Crystal & Space group & Functional & Result \\
\hline
InTcTi$_2$ & P4/mmm & r2SCAN & product of λ and the phonons' mean square energy in r2SCAN 124 meV²; logarithmic mean energy of the phonons that couple in r2SCAN 21.9 meV; thermodynamic critical field at 0 K 0 mT \\
Tb3As2S & Immm & r2SCAN & product of λ and the phonons' mean square energy in r2SCAN 88 meV²; logarithmic mean energy of the phonons that couple in r2SCAN 16.5 meV \\